We ran DD-PBE0 on HSE06 geometries on arsenic substituting for aluminum (As_Al) in wurtzite aluminum nitride (charge +1, spin 1/2, about Cs symmetry, nucleus: As with 4 N at 1.92 to 2.04 Å, part of the defect, 2.04 Å from the atom with the most spin) (remark: this charge is never the stable one; the sign means little, as η is near 1) and found that its ⁷⁵As NQCC is -13.0 MHz. When layered hexagonal (held flat) Al0.67Sc0.33N with La on 16.7% of the cation sites (clamped to the wurtzite phase's (0001) plane at -3% biaxial strain, one quasi-random Al24Sc16La8N48 cell) is calculated with r²SCAN+rVV10, the average Bader charge per Al atom is 2.47 e, the average Bader charge per Sc atom is 1.85 e, the average Bader charge per La atom is 1.79 e and the average Bader charge per N atom is -2.15 e. We ran HSE06 on Mo on C's site in 4H-SiC [P63mc] (on the 2b site with 4 Si neighbours at a mean 1.88 Å) (remark: less sure for a partly filled d or f shell; the host's gap may be too narrow) and found that its (0/-) thermodynamic transition level above the valence band edge is 3.02 eV and its (0/-) thermodynamic transition level below the conduction band edge is 0.12 eV. When the insertion channel of the gas-phase SiH2 + Nb(CH3)3Cl2 reaction leading to Nb(SiH2Cl)(CH3)3Cl is calculated with ωB97X-D3(BJ) (remark: the bond is only partly broken in the product), the 298 K reaction entropy at 1 bar is -166.5 J/(mol K) and the zero-point energy correction to the reaction enthalpy is 18.2 kJ/mol. We ran HSE06 at r²SCAN's lattice on the complex formed by an interstitial hydrogen atom and carbon substituting for silicon (H_i–C_Si) in β-silicon nitride [P63/m] (charge -1, Cs symmetry, local vibrational mode: the 3rd highest of 4 found about its light atoms, a bend or wag of H across its bond to C) (remark: the defect has a further local mode, which wasn't calculated) and found that its harmonic frequency is 1422 cm⁻¹. We ran HSE06 on an interstitial aluminum atom (Al_i) in cubic zinc telluride (remark: a lower state may be missing; the guest may have taken a host atom's site; spin-orbit coupling matters here, and is left out; a charge may not be stable; this method missed its lab check) and found that its (+/-) thermodynamic transition level above the valence band edge is 2.28 eV and its (+/-) thermodynamic transition level below the conduction band edge is 0.04 eV. We ran r²SCAN+rVV10//rev-vdW-DF2 on CH3CCH on Ni-terminated δ-Ni2Si(100), indexed with b < a < c (remark: the same calculation in rev-vdW-DF2 missed its lab check on binding energies) and found that its harmonic ΔG_ads at 200 °C, 10 Pa is -0.95 eV, its harmonic ΔG_ads at 300 °C, 10 Pa is -0.69 eV and its harmonic ΔG_ads at 400 °C, 10 Pa is -0.43 eV. We ran HISS on amorphous indium zinc oxide (1:2 In:Zn) with one O replaced by F (site: O, original coordination: 2 Zn (1.95, 2.03 Å) + 2 In (2.12, 2.51 Å), Fermi level: CBM, reference states: ½F2 and ½O2) (remark: a learned potential made the glass; not checked against measurements; one site in one model) and found that its formation energy of the defect in the +1 charge state is -1.19 eV and its formation energy of the defect in the -1 charge state is 0.28 eV. When the reaction SiCH3* → CH3* + Si* on Si-terminated TiSi(210) (axes b < c < a) is calculated with optB88-vdW//rev-vdW-DF2 (remark: the same calculation in rev-vdW-DF2 missed its lab check), the activation energy (Ea) relative to the adsorbed reactant state is 0.95 eV. When a surface Al atom (bonded to 3 O, and to N of the adsorbate; 0.3 Å above the adsorbate-free surface's top heavy atom; one of 2 alike) beside intact adsorbed SiH(NMe2)3 on bare α-Al2O3 (0001) substrate (θ = 0.73 nm⁻²) is calculated with r²SCAN+rVV10, the min. Al-O bond distance is 1.71 Å, the longest Al–O bond length is 1.73 Å and the Al–N bond length to the adsorbate is 2.02 Å. We ran r²SCAN-D4//PBE0-D3(BJ) on the gas-phase reaction Al(EtCp)I2 → Al(cyclo[C(CH2)CHCHCHCH])I2 + CH3 (remark: not checked against measurements) and found that its enthalpy of reaction at 298 K is 291.6 kJ/mol. We ran r²SCAN-D4//ωB97X-D3(BJ) on the gas-phase dissociative ionization e⁻ + AlCl(OSiMe3) → Al(OSiMe3) + Cl⁺ + 2 e⁻ (remark: not checked against measurements) and found that its 0 K thermochemical threshold energy is 16.33 eV. We ran binary-encounter-Bethe (BEB) theory on Hartree-Fock orbitals with an ωB97M-V threshold on gaseous MoCl(CO)4 (name: tetracarbonylchloromolybdenum) (remark: not checked against measurements; Hartree-Fock's electronic state may differ from DFT's) and found that its Maxwellian electron-impact ionization rate coefficient at Te = 2 eV is 4.5e-16 m³/s, its Maxwellian electron-impact ionization rate coefficient at Te = 3 eV is 3.3e-15 m³/s, its Maxwellian electron-impact ionization rate coefficient at Te = 5 eV is 2e-14 m³/s and its Maxwellian electron-impact ionization rate coefficient at Te = 10 eV is 1.1e-13 m³/s. We ran rev-vdW-DF2 on Ru(CH2CHCHCH2)(CO) on Ru(0001) and found that its q_Bader(ads) is -0.57 e, its work function shift on adsorption at 1 adsorbate per 1.02 nm² is -0.54 eV and its highest-frequency harmonic mode of the adsorbate is 3052 cm⁻¹. When As on Zr's site in monoclinic ZrO2 [P21/c] (charge 0, spin 1/2, about C1 symmetry) is calculated with HSE06 (remark: this charge is never the stable one), the spin population summed over all As atoms is 0.35 electrons, the spin population summed over all O atoms is 0.63 electrons and the spin population summed over all Zr atoms is 0.02 electrons. We ran transition-state theory on rev-vdW-DF2//r²SCAN+rVV10 (no better than guessing on published processes) on the initial uptake of bis(2,4-dimethylpentadienyl)ruthenium after the inhibitor bis(dimethylamino)dimethylsilane (100 Pa; a full layer wherever it stays) on bare Ru(0001) versus methylated amorphous SiO2 (a model of SiOCH), with 2.8 Si-CH3 and 1.4 OH per nm² (precursor at 10 Pa) (remark: this method missed its lab check on sticking probabilities; first steps on ideal surfaces, not a film's selectivity; one patch of a glass that a learned potential made; the slab may have a lower form; this approach missed its lab check on selectivity; uptake on Ru(0001) may be too high; uptake on SiOCH is rough) and found that its lg of the substrate-to-substrate uptake rate ratio, Ru(0001) divided by SiOCH, T = 150 °C is 10.1, its lg of the substrate-to-substrate uptake rate ratio, Ru(0001) divided by SiOCH, T = 250 °C is 7.8 and its lg of the substrate-to-substrate uptake rate ratio, Ru(0001) divided by SiOCH, T = 350 °C is 6.2.